First-principles data

At the PBE0-D3(BJ) on r2SCAN+rVV10 geometries level, the reaction La-O + HCl → La-Cl + H-O of one molecule with one La-O bond in amorphous LaAlO3 (at one 2.67 Å bond picked as typical, with the attacked La bonded to 7 O, and the leaving O to 1 Al and 3 La at angles of 100°, 102° and 103° to the bond) (remark: a learned potential made the glass; the molecule falls apart with no barrier) shows a calculated band gap E_g of the simulation cell (Γ point, product) of 5.94 eV.

According to PBE0-D3(BJ) on r2SCAN+rVV10 geometries, the reaction Ge-Se + H2O → Ge-OH + H-Se of one molecule with one Ge-Se bond in GeSe2 (amorphous) (for cleavage of one 2.41 Å bond selected for a low transition-state energy, where the attacked Ge has 4 Se neighbors and the departing Se has 2 Ge neighbors, with an Ge–Se–Ge angle of 108°) (remark: a learned potential made the glass; the highest of 2 saddles) has a calculated Γ-point band gap of the cell at the transition state of 2.27 eV.

At the PBE0-D3(BJ) on r2SCAN+rVV10 geometries level, the reaction Zn-O + NH3 → Zn-NH2 + H-O of one molecule with one Zn-O bond in InGaZnO4 (amorphous) (at one 1.95 Å bond picked for a low transition state and for a low product, with the attacked Zn bonded to 4 O, and the leaving O to 2 Zn, 1 Ga and 1 In at angles of 90°, 104° and 157° to the bond) (remark: a learned potential made the glass) shows a calculated Γ-point band gap of the cell before the molecule is introduced of 3.34 eV and a calculated HOMO–LUMO gap of the reactant-complex cell at Γ of 3.43 eV.

At the PBE0-D3(BJ) on r2SCAN+rVV10 geometries level, the reaction Zn-O + NH3 → Zn-NH2 + H-O of one molecule with one Zn-O bond in ZnSnO3 (amorphous) (for cleavage of one typical 2.1 Å bond between the Zn under attack (bound to 6 O) and the departing O (bound to 3 Zn and 1 Sn, at 89°, 107° and 148° to that bond)) (remark: a learned potential made the glass) shows a calculated Γ-point band gap of the cell before the molecule is introduced of 3.13 eV, a calculated HOMO–LUMO gap of the reactant-complex cell at Γ of 2.80 eV, a calculated Γ-point band gap of the cell at the transition state of 2.57 eV and a calculated band gap E_g of the simulation cell (Γ point, product) of 2.41 eV.

According to r2SCAN+rVV10, the reaction Si-O + HCl → Si-Cl + H-O of one molecule with one Si-O bond in Si4O5N2 (amorphous) (site selected for a low-energy activated complex, Si–O distance 1.63 Å, first shell of 3 O and 1 N for the attacked Si and 2 Si for the leaving O, Si–O–Si = 131°) (remark: a learned potential made the glass) has a calculated Γ-point band gap of the cell before the molecule is introduced of 3.99 eV and a calculated HOMO–LUMO gap of the reactant-complex cell at Γ of 3.99 eV.

According to PBE0-D3(BJ) on r2SCAN+rVV10 geometries, the reaction Si-O + H2S → Si-SH + H-O of one molecule with one Si-O bond in amorphous SiOCN with 11 at.% H (Si40O40N18C10H14 model) (single representative site, bond length 1.66 Å, bond angle 120° at the leaving O, nearest neighbors 2 O, 1 N and 1 C for the attacked Si and 2 Si for the leaving O) (remark: the glass is a bond-switching model; the attacked bond doesn't fully break) has a calculated Γ-point band gap of the cell at the transition state of 5.81 eV and a calculated band gap E_g of the simulation cell (Γ point, product) of 5.78 eV.

At the PBE0-D3(BJ) on r2SCAN+rVV10 geometries level, the reaction Si-O + NH3 → Si-NH2 + H-O of one molecule with one Si-O bond in low-density amorphous SiO2 network (one typical bond, r = 1.63 Å, θ(Si–O–Si) = 136°, nearest neighbors of attacked Si: 4 O, of leaving O: 2 Si) (remark: the glass is a bond-switching model) shows a calculated Γ-point band gap of the cell before the molecule is introduced of 8.32 eV, a calculated HOMO–LUMO gap of the reactant-complex cell at Γ of 7.70 eV, a calculated Γ-point band gap of the cell at the transition state of 7.01 eV and a calculated band gap E_g of the simulation cell (Γ point, product) of 7.42 eV.

According to r2SCAN+rVV10, the reaction Hf-N + H2 → Hf-H + H-N of one molecule with one Hf-N bond in amorphous Hf2Si2O5N2 (at one 2.05 Å bond picked for a low product, with the attacked Hf bonded to 3 N and 3 O, and the leaving N to 1 Si and 2 Hf at angles of 116° and 130° to the bond) (remark: a learned potential made the glass; the attacked bond doesn't fully break) has a calculated Γ-point band gap of the cell at the transition state of 3.21 eV and a calculated band gap E_g of the simulation cell (Γ point, product) of 3.24 eV.

At the PBE0-D3(BJ) on r2SCAN+rVV10 geometries level, the reaction W-O + HCl → W-Cl + H-O of one molecule with one W-O bond in WO3 (amorphous) (one typical bond, r = 1.81 Å, θ(W–O–W) = 124°, nearest neighbors of attacked W: 4 O, of leaving O: 2 W) (remark: a learned potential made the glass; its cells are open ones, with large voids; the attacked bond doesn't fully break) shows a calculated Γ-point band gap of the cell at the transition state of 4.11 eV and a calculated band gap E_g of the simulation cell (Γ point, product) of 4.11 eV.